AlB2-type chromium diboride | PBEsol | computed band gap 0.00 eV [observed: band gap = 0 eV (a metal, no gap)]